Simulation summary

[PET-MAD-S 1.6 (machine-learned potential)] Sr2TlGa3P4 (Cm): polycrystalline transverse sound velocity = 2.896 km s⁻¹, θD from the mean sound velocity = 331.5 K
[PBEsol] Pb3Ge5 (Pmm2) (remark: without LO-TO splitting): highest phonon wavenumber at q = 0 (without LO–TO splitting) = 241 cm-1
[mBEEF] K2MoOBr5 (I4mm): volume per atom = 31.4 Å³/atom
[r²SCAN+D3(BJ)-ATM] Sr2AlAsO6 (Fm-3m), +2% uniaxial strain along [111]: static dielectric constant = 18.0
[SCAN] stannic sulfide (SnS2) (Pbcn) (remark: doubtful: it includes the strain energy of another functional's geometry): formation energy per atom = -0.31 eV atom⁻¹; vs measured: SnS2 (berndtite, P-3m1): formation enthalpy -36.7 kcal/mol
[TASK] TaPtGa (F-43m) (remark: doubtful): hole effective mass (harmonic mean over directions) = 0.513 m0
[MACE-MPA-0 (machine-learned potential)] ZrNbMo (I4mm): volume per atom = 18.9 Å³/atom
[PBEsol] KBrCl2 (R-3m), applied [1-100]–[0001] shear of +3%: static dielectric constant = 6.0